Calculated properties

DFT (LDA) run on ZrTiI4 (Cm, monoclinic), two-dimensional (2D) nanosheet, N = 3 layers (remark: doubtful: the gap is so narrow that the bands may be crossed or inverted) finished: calculated lowest direct bandgap = 0.235 eV
HISS+SOC run on Ga3AlN2As2 (Cm, monoclinic), (010) surface, slab thickness = 5.3 Å finished: calculated lowest direct bandgap = 1.964 eV